Computed values

* wurtz-stannite CdAg2SiS4: MS-PBEl (remark: doubtful: it includes the strain energy of another functional's geometry) formation energy from the elements -0.40 eV per atom
* CsH2I (Pmmn): PBEsol+D3(BJ) formation energy from the elements -0.95 eV per atom
* CuIr (R-3m, rhombohedral): BEEF-vdW formation energy from the elements 0.10 eV per atom
* BTe (R-3m, rhombohedral): r2SCAN+D4 formation energy from the elements 0.13 eV per atom
* Hg2Mg2Se3Te (P-4m2): WC formation energy from the elements -0.72 eV per atom
* Ti2MoWGe4Si4 (C222): BLYP+SOC (remark: doubtful: it includes the strain energy of another functional's geometry) formation energy from the elements 0.06 eV per atom
* CuBaSi2P3 (P21/m, monoclinic): r²SCAN formation energy from the elements -0.58 eV per atom
* Ba2MgCaSe4 (P2/m): AM05 formation energy from the elements -1.75 eV per atom
* Pb2Si3 (R-3m): r2SCAN+rVV10 formation energy from the elements 0.38 eV per atom
* Sr4ZnCdP2As2 (Pm): LDA formation energy from the elements -0.89 eV per atom
* ScKC2O6 (R-3, rhombohedral): r²SCAN formation energy from the elements -2.30 eV per atom
* TlNb2 (I4/mmm, tetragonal): MS1 formation energy from the elements 0.13 eV per atom